{"formula": "SrSiH", "sg": "Cmcm", "xc": "DFT-r2SCAN", "energy of formation [eV/atom]": -0.48}
{"formula": "Cd(OH)2", "sg": "P-3m1", "xc": "r²SCAN+rVV10", "energy of formation [eV/atom]": -1.19, "experimental value": "formation enthalpy -133.26 kcal/mol (298 K)"}
{"formula": "ordered Hf0.5Zr0.5O2", "sg": "I41/a", "xc": "DFT-r2SCAN", "energy of formation [eV/atom]": -3.73}
{"formula": "CaPd2Sn2", "sg": "P-4m2", "xc": "DFT-PBEsol", "energy of formation [eV/atom]": -0.24}
{"formula": "DyMgPb", "sg": "I4/mmm", "xc": "DFT-r2SCAN", "energy of formation [eV/atom]": -0.56}
{"formula": "Rb2LiSeI", "sg": "P4/nmm", "xc": "DFT-r2SCAN", "energy of formation [eV/atom]": -1.46}
{"formula": "TiNbMoB2", "sg": "Pmc21", "xc": "DFT-r2SCAN", "energy of formation [eV/atom]": -0.75}
{"formula": "MgPdSn", "sg": "F-43m", "xc": "DFT-r2SCAN", "energy of formation [eV/atom]": -0.55}
{"formula": "Na2SrCdSb2", "sg": "Pmc21", "xc": "r²SCAN+rVV10", "energy of formation [eV/atom]": -0.76}
{"formula": "LaPd2Ga2", "sg": "P4/nmm", "xc": "DFT-r2SCAN", "energy of formation [eV/atom]": -0.87}
{"formula": "Bi2Te", "sg": "P-3m1", "xc": "DFT (LDA)", "energy of formation [eV/atom]": -0.12}
{"formula": "Pd2TlIn", "sg": "Fm-3m", "xc": "DFT-r2SCAN", "energy of formation [eV/atom]": -0.33}
{"formula": "La2Ti2O7", "sg": "Cmc21", "xc": "DFT-r2SCAN", "energy of formation [eV/atom]": -3.63}
{"formula": "Ba2PdHg", "sg": "Amm2", "xc": "DFT-PBE", "energy of formation [eV/atom]": -0.53}
{"formula": "Sm2O2(CN2)", "sg": "P-3m1", "xc": "DFT-r2SCAN", "energy of formation [eV/atom]": -2.33}
{"formula": "LiMo2S4", "sg": "I4122", "xc": "DFT-r2SCAN", "energy of formation [eV/atom]": -0.84}
{"formula": "Ba3Rh4Pb4", "sg": "I-43m", "xc": "DFT-r2SCAN", "energy of formation [eV/atom]": -0.48}
{"formula": "KBeSb", "sg": "P4/nmm", "xc": "DFT-HSE06", "energy of formation [eV/atom]": -0.23}
{"formula": "KInSbH", "sg": "P3m1", "xc": "DFT-r2SCAN", "energy of formation [eV/atom]": -0.40}
{"formula": "MoF3", "sg": "R-3c", "xc": "r²SCAN+U", "energy of formation [eV/atom]": -2.79}
{"formula": "Y3Fe2Ge3", "sg": "Cmcm", "xc": "DFT-r2SCAN", "energy of formation [eV/atom]": -0.66}
{"formula": "α-PbO2-type SnO2", "xc": "DFT-r2SCAN", "energy of formation [eV/atom]": -1.85, "experimental value": "SnO2 (rutile, P42/mnm): formation enthalpy -138.8 kcal/mol"}
{"formula": "LiIrPtGa", "sg": "F-43m", "xc": "DFT-PBEsol", "energy of formation [eV/atom]": -0.54}
{"formula": "HoPd2Sn", "sg": "Fm-3m", "xc": "DFT-r2SCAN", "energy of formation [eV/atom]": -0.91}
{"formula": "RbWPN4", "sg": "P63", "xc": "DFT-r2SCAN", "energy of formation [eV/atom]": -0.68}
{"formula": "SrC2-II", "sg": "C2/c", "xc": "DFT-r2SCAN", "energy of formation [eV/atom]": -0.14, "experimental value": "SrC2 (tetragonal, I4/mmm): formation enthalpy -84.5 kJ/mol, or -0.292 eV/atom (298 K)"}
{"formula": "Cs3H(SH)2", "sg": "C2/m", "xc": "DFT-r2SCAN", "energy of formation [eV/atom]": -0.74}
{"formula": "Pb2HfS4", "sg": "Cmce", "xc": "r²SCAN+rVV10", "energy of formation [eV/atom]": -1.07}
{"formula": "Sr4PtO6", "sg": "R-3c", "xc": "DFT-r2SCAN", "energy of formation [eV/atom]": -2.49}
{"formula": "InGe7", "sg": "P-43m", "xc": "DFT-r2SCAN", "energy of formation [eV/atom]": 0.10}
{"formula": "Nb6MoPd", "sg": "R-3m", "xc": "r²SCAN+rVV10", "energy of formation [eV/atom]": -0.07}
{"formula": "NbW2Al", "sg": "P42/mmc", "xc": "DFT-PBEsol", "energy of formation [eV/atom]": -0.14}